First-principles data

We ran DFT (PBE) on a (10-10)-oriented TaNb2C3 surface (#164) (d_slab = 8.2 Å) and found that its average distance from each atom to its closest neighbor is 2.093 Å, its slab thickness between the outermost nuclei is 7.013 Å and its closest atom–atom distance is 2.019 Å.
When a (100)-oriented ordered Ga0.8Al0.2As surface (#44) (d_slab = 8.1 Å) is calculated with DFT (PBEsol), the average distance from each atom to its closest neighbor is 2.446 Å, the slab thickness between the outermost nuclei is 6.567 Å and the closest atom–atom distance is 2.430 Å.
We ran DFT (PBE) on the (11-20) surface of MoP (P-6m2) (8.1 Å film) and found that its average distance from each atom to its closest neighbor is 2.422 Å, its slab thickness between the outermost nuclei is 6.751 Å and its closest atom–atom distance is 2.390 Å.
When the (11-20) surface of InGaNAs (R3m) (7.6 Å film) is calculated with DFT (PBE), the average distance from each atom to its closest neighbor is 2.105 Å, the slab thickness between the outermost nuclei is 6.801 Å and the closest atom–atom distance is 1.872 Å.